{"compound": "HfTiZr2Se2O10", "space_group": "Cm, no. 8", "method": "SevenNet-l3i5 (machine-learned potential)", "remark": "doubtful: it includes the strain energy of another functional's geometry", "energy of mixing from HfZrSeO5 and TiZrSeO5 in the Pm structure [meV/atom]": 6.407}